Simulation summary

Compound & Symmetry & Theory & Result & measured \\
\hline
LaMgCoIn4 & P4/mmm & DFT (r2SCAN) & density 6.96 g/cm³; cohesive energy 3.12 eV/atom; states at Fermi level 0.47 per eV per atom & - \\
CsTiCl3 & P63/mmc & DFT (r2SCAN) & density 3.37 g/cm³; energy above competing phases -49 meV/atom; cohesive energy 3.93 eV/atom & - \\
B2CuO6Pb2 & C2/m & r2SCAN+rVV10 & density 7.31 g/cm³; energy above competing phases 14 meV/atom; cohesive energy 5.48 eV/atom & B2CuO6Pb2 (P21/c): density = 7.172 g/cm³ (X-ray density) \\
TaBr5 & C2/m & r2SCAN+rVV10 & density 5.15 g/cm³; energy above competing phases 6 meV/atom; cohesive energy 3.67 eV/atom & TaBr5 (orthorhombic): density = 4.989 g/cm³ \\
Cs3Ho2F9 & R3m & DFT (r2SCAN) & density 5.09 g/cm³; energy above competing phases 71 meV/atom & - \\
Mn2Rh4S5Se3 & R3m & DFT (r2SCAN) & density 5.75 g/cm³; energy above competing phases 19 meV/atom; cohesive energy 4.32 eV/atom & - \\
I3V & P-1 & r2SCAN+U+rVV10 & density 5.09 g/cm³; energy above competing phases -5 meV/atom & I3V (phase not stated): density = 5.21 g/cm³ (298 K) \\
EuF3Li & Pnma & DFT (r2SCAN) & density 6.08 g/cm³; energy above competing phases 22 meV/atom; cohesive energy 4.98 eV/atom & - \\
Hf5Sn3 & P63/mcm & DFT (r2SCAN) & density 11.88 g/cm³; energy above competing phases -39 meV/atom; cohesive energy 5.63 eV/atom; states at Fermi level 0.45 per eV per atom & - \\
cation-ordered wurtzite N4WZn3 & - & DFT (r2SCAN) & density 7.43 g/cm³; energy above competing phases -188 meV/atom; cohesive energy 4.36 eV/atom & - \\
CaCuSi & P-6m2 & DFT (r2SCAN) & density 3.64 g/cm³; cohesive energy 3.97 eV/atom; states at Fermi level 0.46 per eV per atom & - \\
Cl3KV & P63/mmc & DFT (r2SCAN) & density 2.63 g/cm³; energy above competing phases -26 meV/atom; cohesive energy 3.83 eV/atom & - \\
LiSrSb & Pnma & r2SCAN+rVV10 & density 4.41 g/cm³; energy above competing phases -93 meV/atom; cohesive energy 3.26 eV/atom & - \\
Cl3K & C2/m & DFT (r2SCAN) & density 1.78 g/cm³; energy above competing phases 32 meV/atom; cohesive energy 2.35 eV/atom & - \\
FeCO3 & C2/c & r2SCAN+U & density 3.93 g/cm³; energy above competing phases -100 meV/atom & FeCO3 (siderite, R-3c): density = 3.85 g/cm³ (specific gravity) \\
Na2O13W4 & P-1 & r2SCAN+rVV10 & density 6.40 g/cm³; energy above competing phases -4 meV/atom; cohesive energy 6.18 eV/atom & - \\
CsPt2Se3 & R-3m & DFT-PBE & density 7.01 g/cm³; energy above competing phases -35 meV/atom; cohesive energy 3.95 eV/atom & - \\
ClTl & P63/mmc & DFT (r2SCAN) & density 6.00 g/cm³; energy above competing phases 16 meV/atom; cohesive energy 2.85 eV/atom & ClTl (Pm-3m): cohesive energy = 117.5 kcal/mol (298 K); ClTl (cubic, Pm-3m): density = 7 g/cm³ (293 K) \\
GaNi7 & Fm-3m & DFT-PBE & density 8.92 g/cm³; energy above competing phases 10 meV/atom; cohesive energy 4.62 eV/atom; states at Fermi level 1.39 per eV per atom & - \\
C6Mn2N6Ru & P-31m & DFT (r2SCAN) & density 2.88 g/cm³; energy above competing phases 149 meV/atom; cohesive energy 5.83 eV/atom & - \\
C6F9PSb2 & Pm & r2SCAN+rVV10 & density 3.40 g/cm³; energy above competing phases 50 meV/atom; cohesive energy 5.16 eV/atom; states at Fermi level 0.00 per eV per atom & - \\
zircon-type CrNdO4 & - & DFT-PBE & density 4.91 g/cm³; energy above competing phases -45 meV/atom; states at Fermi level 0.84 per eV per atom & - \\
CeN3Th & R-3m & DFT (r2SCAN) & density 8.73 g/cm³; cohesive energy 6.31 eV/atom & - \\
BaFeI4 & I-42m & DFT (r2SCAN) & density 4.45 g/cm³; energy above competing phases 49 meV/atom; cohesive energy 3.14 eV/atom & - \\
F5FeMn2O & P-421m & r2SCAN+U & density 4.15 g/cm³ & - \\
NaCa2TiO4 & C2/c & DFT (r2SCAN) & density 3.63 g/cm³; energy above competing phases 59 meV/atom; cohesive energy 5.57 eV/atom & - \\
InNiY & P-62m & DFT (r2SCAN) & density 7.26 g/cm³; cohesive energy 4.27 eV/atom; states at Fermi level 0.885 per eV per atom & - \\
CuFeNa2O4 & P21/m & r2SCAN+U & density 4.61 g/cm³; energy above competing phases 24 meV/atom & - \\
Ga2NaPt4 & P42/mnm & DFT (r2SCAN) & density 13.15 g/cm³; cohesive energy 4.79 eV/atom; states at Fermi level 0.28 per eV per atom & - \\
Ruddlesden-Popper Ba2ZrO4 & I4/mmm & r2SCAN+rVV10 & density 6.08 g/cm³; energy above competing phases -8 meV/atom; cohesive energy 6.57 eV/atom & - \\
HgTe & F-43m & DFT (r2SCAN) & density 7.68 g/cm³; energy above competing phases -198 meV/atom; cohesive energy 1.57 eV/atom; states at Fermi level 0.005 per eV per atom & density = 8.0855 g/cm³ (coloradoite, X-ray), cohesive energy = 71.7 kcal/mol \\
BrTl & R-3 & r2SCAN+rVV10 & density 6.77 g/cm³; energy above competing phases 57 meV/atom; cohesive energy 2.81 eV/atom & BrTl (CsCl type, Pm-3m): cohesive energy = 111.5 kcal/mol; BrTl (cubic, Pm-3m): density = 7.5 g/cm³ \\